compound; system; functional; remark; log10 k at 100 °C (high-pressure limit, k in cm³ molecule⁻¹ s⁻¹); log10 k at 200 °C (high-pressure limit, k in cm³ molecule⁻¹ s⁻¹); log10 k at 300 °C (high-pressure limit, k in cm³ molecule⁻¹ s⁻¹); log10 k at 400 °C (high-pressure limit, k in cm³ molecule⁻¹ s⁻¹)
oxidative addition [Ir(Me-amd)(CO)] + CH4 → [IrH(Me-amd)(CH3)(CO)] in the gas phase; Me-amd: N,N'-dimethylacetamidinate; transition-state theory with Eckart tunneling on ωB97M-V//ωB97X-D3(BJ); "this method missed its lab check on rates; in ωB97M-V at 300 °C it's limited by collisions, so only an upper bound; overstated, as the saddle lies below the reactants; may be far slower at low pressure"; -9.2; -9.2; -9.2; -9.2
O + In(CH3)3 → OH + In(CH2)(CH3)2 (abstraction, gas phase); -; transition-state theory with Eckart tunneling on PW6B95-D3(BJ)//ωB97X-D3(BJ); "in ωB97M-V at 300 °C it's limited by collisions, so only an upper bound; overstated, as the saddle lies below the reactants; the pair may be trapped as a complex"; -9.2; -9.2; -9.1; -9.1
gas-phase silylation Hf(N(CH3)2)3Cp + SiH4 → Hf(N(CH3)2)3(SiH3) + CpH; -; transition-state theory with Eckart tunneling on PBE0-D3(BJ)//ωB97X-D3(BJ); not checked against measurements; -44.5; -37.9; -33.6; -30.5
reaction of W(OH)2Cl3 with H2O to form W(OH)3Cl2 and HCl in the gas phase; -; transition-state theory with Eckart tunneling on PBE0-D3(BJ)//ωB97X-D3(BJ); "the same calculation in ωB97M-V missed its lab check on rates; strong spin-orbit coupling is left out"; -15.1; -14.9; -14.7; -14.5
gas-phase reaction Rh[MeC(NMe)2](CO)2 + F → Rh(CH3NC(CH3)NCH2)(CO)2 + HF; Me-amd: N,N'-dimethylacetamidinate; transition-state theory with Eckart tunneling on PW6B95-D3(BJ)//ωB97X-D3(BJ); "not checked against measurements; in ωB97M-V at 300 °C it's limited by collisions, so only an upper bound; a lower saddle may exist; overstated, as the saddle lies below the reactants"; -9.3; -9.2; -9.2; -9.2
reaction of WO(NH2)3Cl with NH3 to form WO(NH2)4 and HCl in the gas phase; -; transition-state theory with Eckart tunneling on PBE0-D3(BJ)//ωB97X-D3(BJ); the same calculation in ωB97M-V missed its lab check on rates; -23.1; -20.2; -18.5; -17.5
the gas-phase protolysis MoOCl4 + CH3CH2OH → MoO(CH3CH2O)Cl3 + HCl; -; transition-state theory with Eckart tunneling on PW6B95-D3(BJ)//ωB97X-D3(BJ); the same calculation in ωB97M-V missed its lab check on rates; -15.5; -15.4; -15.3; -15.1
reaction of MoF5I with HI to form MoF4I2 and HF in the gas phase; -; transition-state theory with Eckart tunneling on CCSD(T)//ωB97X-D3(BJ); "the same calculation in ωB97M-V missed its lab check on rates; its basis overbinds saddles with such heavy atoms, so the barrier is probably too low"; -25.4; -22.8; -21.1; -19.9
the gas-phase insertion CrO2Cl2 + SiF2 → CrO2(SiClF2)Cl; -; transition-state theory with Eckart tunneling on PBE0-D3(BJ)//ωB97X-D3(BJ); "the same calculation in ωB97M-V missed its lab check on rates; may be far slower at low pressure"; -15.1; -14.9; -14.7; -14.6
reaction of CrO2Cl2 with CH3OH to form CrO2(CH3O)Cl and HCl in the gas phase; -; transition-state theory with Eckart tunneling on ωB97M-V//ωB97X-D3(BJ); this method missed its lab check on rates; -22.7; -20.9; -19.7; -18.8